According to DFT (PBEsol), a neutral Zr vacancy in ZrCuSiAs (P4/nmm) (32-atom cell) has a mean outward shift of the defect site's first shell of neighbours of -0.073 Å and a largest shift of a host atom of 0.093 Å. At the DFT (PBEsol) level, a neutral Te antisite on the Ta site in Se₂TaTe₂Zr (P2/m, #10) (24-atom cell) shows a mean outward shift of the defect site's first shell of neighbours of 0.145 Å and a largest shift of a host atom of 0.193 Å. At the r2SCAN meta-GGA level, a neutral Pt antisite on the Si site (next to 7 Pd and 2 Pt) in Pd₅PtSi₃ (Amm2, #38) (36-atom cell) shows a mean outward shift of the defect site's first shell of neighbours of 0.129 Å and a largest shift of a host atom of 0.456 Å. According to DFT (PBEsol), a neutral Ge vacancy defect (site 5 of 9) in Ge₉Si (R3m, #160) (30-atom cell) has a mean outward shift of the defect site's first shell of neighbours of -0.420 Å and a largest shift of a host atom of 0.441 Å. According to DFT-LDA, a neutral Mn vacancy defect in MnPd (Pm3̄m, #221) (32-atom cell) has a mean outward shift of the defect site's first shell of neighbours of -0.083 Å and a largest shift of a host atom of 0.083 Å. At the PBE+D3(BJ) level, a neutral Cu vacancy (site 1 of 2) in Cu3BiSe2O8Cl (Pmmn) (30-atom cell) shows a mean outward shift of the defect site's first shell of neighbours of 0.156 Å and a largest shift of a host atom of 0.822 Å. At the DFT (PBE) level, a neutral Ti vacancy defect in B27 SiTi (32-atom cell) shows a mean outward shift of the defect site's first shell of neighbours of -0.089 Å and a largest shift of a host atom of 0.127 Å. According to DFT (PBE), a neutral Se antisite on the S site (site 2 of 3) in Cd₂Hg₂S₃Se (R3m, #160) (32-atom cell) has a mean outward shift of the defect site's first shell of neighbours of 0.077 Å and a largest shift of a host atom of 0.084 Å. At the DFT (PBEsol) level, a neutral O vacancy defect (next to 3 Hf) in Hf₂O₈SnZr (Pmmm, #47) (24-atom cell) shows a mean outward shift of the defect site's first shell of neighbours of 0.005 Å and a largest shift of a host atom of 0.046 Å. According to DFT (PBEsol), a neutral Ge vacancy defect (site 5 of 7) in CGe₇ (P3m1, #156) (32-atom cell) has a mean outward shift of the defect site's first shell of neighbours of -0.471 Å and a largest shift of a host atom of 0.553 Å. At the DFT (PBEsol) level, a neutral Ge vacancy in Zn2GeO4 (I-42d) (28-atom cell) shows a mean outward shift of the defect site's first shell of neighbours of 0.124 Å and a largest shift of a host atom of 0.332 Å. According to r2SCAN meta-GGA, a neutral Ge antisite on the C site (next to 2 Ge and 2 Si) in C₂GeSi (P4̄m2, #115) (32-atom cell) has a mean outward shift of the defect site's first shell of neighbours of 0.240 Å and a largest shift of a host atom of 0.247 Å. At the DFT-LDA level, a neutral Sr antisite on the Sn site in Ag₂Sn₂Sr (I4/mmm, #139) (25-atom cell) shows a mean outward shift of the defect site's first shell of neighbours of 0.362 Å and a largest shift of a host atom of 0.604 Å. According to DFT (PBE), a neutral Zr antisite on the Hf site in HfN₂Zr (I4₁/amd, #141) (32-atom cell) has a mean outward shift of the defect site's first shell of neighbours of 0.036 Å and a largest shift of a host atom of 0.038 Å. According to DFT (PBE), a neutral Fe vacancy defect in FeLuO₄V (R3m, #160) (28-atom cell) has a mean outward shift of the defect site's first shell of neighbours of 0.228 Å and a largest shift of a host atom of 0.253 Å. According to DFT (PBE), a neutral Pd vacancy in Pt3PdSi4 (Pm) (32-atom cell) has a mean outward shift of the defect site's first shell of neighbours of -0.107 Å and a largest shift of a host atom of 0.247 Å. According to DFT (PBE), a neutral Ni vacancy defect (next to 2 Co, 8 Fe and 2 Ni) in CoFe₄Ni₃ (Cmmm, #65) (32-atom cell) has a mean outward shift of the defect site's first shell of neighbours of -0.018 Å and a largest shift of a host atom of 0.040 Å. According to PBE+D3(BJ), a neutral Ti vacancy in TiZrS2Se2 (P-3m1) (24-atom cell) has a mean outward shift of the defect site's first shell of neighbours of 0.052 Å and a largest shift of a host atom of 0.108 Å. At the r2SCAN meta-GGA level, a neutral Ga vacancy (next to 4 As) in Ga2AlAs2Sb (Imm2) (30-atom cell) shows a mean outward shift of the defect site's first shell of neighbours of -0.128 Å and a largest shift of a host atom of 0.143 Å. At the DFT-LDA level, a neutral Te vacancy defect in zinc-blende CdTe (F4̄3m, #216) (32-atom cell) shows a mean outward shift of the defect site's first shell of neighbours of -0.433 Å and a largest shift of a host atom of 0.808 Å. According to DFT-LDA, a neutral O vacancy (next to 2 Nb and 1 Ti) in Ti2NbVO8 (P1) (36-atom cell) has a mean outward shift of the defect site's first shell of neighbours of -0.031 Å and a largest shift of a host atom of 0.154 Å. According to DFT (PBE), a neutral As vacancy defect (site 2 of 2) in As₄BaPd₄Sr (C2/m, #12) (30-atom cell) has a mean outward shift of the defect site's first shell of neighbours of 0.365 Å and a largest shift of a host atom of 0.580 Å. At the PBE+D3(BJ) level, a neutral Cl vacancy defect (site 1 of 2) in AlCl₃ (C2/m, #12) (under -1.5% of biaxial strain in the (001) plane, 32-atom cell) shows a mean outward shift of the defect site's first shell of neighbours of -0.036 Å and a largest shift of a host atom of 0.269 Å. According to DFT (PBE), a neutral Zn vacancy defect in cubic Laves phase HfZn₂ (24-atom cell) has a mean outward shift of the defect site's first shell of neighbours of -0.083 Å and a largest shift of a host atom of 0.088 Å.